Simulation summary

| Crystal | Symmetry | Functional | Result |
|---|---|---|---|
| Nb4MoN5 | #38 | HISS | density of states within about 0.2 eV of the Fermi level 0.224 states/eV per atom |
| LiVPd2 | P4/mmm | mBEEF | density of states within about 0.2 eV of the Fermi level 0.782 states/eV per atom; mean Fermi velocity 3.864 10⁵ m/s |